Computed values

When V3Mo2Cr4 [P-3m1] (at 15 GPa) is calculated with BEEF-vdW, the V/N is 12.4 Å³ per atom.

We ran PBEsol on InGa4P2As3 [Imm2] (-4.5% biaxial strain in the (001) plane) and found that its electron effective mass m* is 0.06 m_e.

We ran r2SCAN on NbCrPt6 [P-6m2] (remark: doubtful: two programs disagree under PBEsol) and found that its net magnetic moment μ is 0.43 μ_B/atom.

When VFe2Pt2 [C2/m] (+2% uniaxial strain along [010]) is calculated with PBEsol (remark: doubtful), the V/N is 13.2 Å³ per atom.

When Nb4VRh5 [P4/mmm] (+1.5% biaxial strain in the (001) plane, other dimensions held) is calculated with r2SCAN, the mean density of states in a window of roughly ±0.2 eV centred on EF is 0.909 states/eV per atom and the mean in-plane stress σ∥ (positive = tensile) is 7.224 GPa.

When Ag3LaGa2O6 [C2/m] (-1% uniaxial strain along [100]) is calculated with PET-OMat-S (machine-learned potential), the V/N is 14.4 Å³ per atom.

When wolframite-type gallium niobate is calculated with MACE-MPA-0 (machine-learned potential), the wavenumber of the lowest-lying optical phonon at the Brillouin zone centre (negative if imaginary) is 117.7 cm-1.

We ran LDA on SrSbO3 [C2/m] (remark: doubtful: it includes the strain energy of another functional's geometry) and found that its formation enthalpy is -2.36 eV atom⁻¹.

We ran HISS on C6H10S2 [P21/c] (-0.75% biaxial strain in the (001) plane) and found that its calculated smallest valence-to-conduction band gap at the same k-point is 5.274 eV and its harmonic mean of the directional hole effective masses is 1.380 m_e.

When MgIn2SnN4 [Pmm2] is calculated with PBEsol (remark: without LO-TO splitting), the top zone-centre optical mode is 644 cm-1.

When TaCo6Ti5 [Cmmm] is calculated with PET-OMat-S (machine-learned potential), the V/N is 13.5 Å³ per atom.

When C34H42N6NiS4 [P-1] (at 1.5 GPa) is calculated with DD-r2SCANH, the calculated smallest valence-to-conduction band gap at the same k-point is 2.262 eV.